{"compound": "NaLiAl2Se4", "space_group": "I-4", "method": "HSEsol", "calculated band gap [eV]": 3.89}
{"compound": "LiLuSi2N4", "space_group": "I-4", "method": "r²SCAN", "calculated band gap [eV]": 4.80}